Calculated properties

HSE06 hybrid DFT gives a (100) film of WRh2Co (about 8 Å thick ({0001} on the underlying hexagonal axes)) a net magnetic moment μ of 0.35 μB/atom.
r2SCAN meta-GGA gives Ir₄RuMn (space group P2/m) a net magnetic moment μ of 0.39 μB/atom.
r2SCAN meta-GGA predicts that MnY₂KO₅ (space group Immm) has a net magnetic moment μ of 0.44 μB/atom.
DFT (PBEsol) gives Ni₄Co₂Zr(101) (space group I4/mmm) (11.0 Å film) a net magnetic moment μ of 0.59 μB/atom.